First-principles data

Formula	Symmetry	System	Functional	E_form [eV]
HgZnSeTe	P3m1, No. 156	neutral Zn vacancy (next to 3 Se and 1 Te), pure-element reservoirs, 32-atom supercell	DFT-PBEsol	2.0